Calculations on Rh(111) on In2O3(01−12) (corundum structure) with r²SCAN+rVV10 with HSE06 band edges yield a Schottky barrier Φn of 0.10 eV.
Calculations on the Zn (0001)/single-layer MoSSe (Se side down) junction with r²SCAN+rVV10 with HSE06 band edges (remark: this method failed a lab check: a barrier's change between two contacts, against spectra) yield a Schottky barrier Φn of 0.633 eV and a Schottky barrier Φp of 1.315 eV.
With r²SCAN+rVV10 with HSE06 band edges, we obtain for the Ir (111)/single-layer PdSe2 junction (remark: the sheet didn't stay whole; this method failed a lab check: a barrier's change between two contacts, against spectra) a Schottky barrier Φn of 1.084 eV and a Schottky barrier Φp of 1.161 eV.
With r²SCAN with HSE06 band edges, we obtain for WSi2/Ge (001) a Schottky barrier Φn of 0.67 eV and a Schottky barrier Φp of -0.02 eV.
With r²SCAN+rVV10 with HSE06 band edges, we obtain for tetragonal YSi2 (103) on an AlNbO4 (001) substrate (remark: this method failed a lab check: a barrier's change between two metals on one substrate) a Schottky barrier Φn of 0.46 eV and a Schottky barrier Φp of 4.66 eV.
With r²SCAN with HSE06 band edges, we obtain for Mo3P/AlAs (110) (remark: this method failed its lab check) a Schottky barrier Φn of 0.98 eV and a Schottky barrier Φp of 1.01 eV.
Calculations on MoSi2(110)/Si(001) junction with Sc replacing Mo at the interface (1.12×10¹⁴ per cm²) with r2SCAN (remark: another sort of site lies lower; a nearly equal site gives another shift; an idealized interface; this method failed its lab check) yield an electron injection barrier at the contact of 0.49 eV and a p-type Schottky barrier height of 0.29 eV.
Calculations on Pd3Pb/GaN (000-1) with r²SCAN with HSE06 band edges (remark: this method failed its lab check) yield a Schottky barrier Φn of 1.66 eV and a Schottky barrier Φp of 1.49 eV.
Calculations on Lu3Si5/Si (001), with As segregated at the interface with r²SCAN with HSE06 band edges (remark: this method failed its lab check) yield a Schottky barrier Φn of 0.03 eV and a Schottky barrier Φp of 1.09 eV.
With r²SCAN+rVV10 with HSE06 band edges, we obtain for V3Ge (110) on a CaH2 (100) substrate (remark: this method failed a lab check: a barrier's change between two metals on one substrate) a Schottky barrier Φn of 0.93 eV and a Schottky barrier Φp of 3.20 eV.
Calculations on Ni (110) on a Li3N (10-10) substrate with r²SCAN+rVV10 with HSE06 band edges (remark: this method failed a lab check: a barrier's change between two metals on one substrate) yield a Schottky barrier Φn of 0.22 eV and a Schottky barrier Φp of 1.79 eV.
With r²SCAN with HSE06 band edges, we obtain for Hf2Si/Si (111), with Al segregated at the interface (remark: this method failed its lab check) a Schottky barrier Φn of 0.59 eV and a Schottky barrier Φp of 0.53 eV.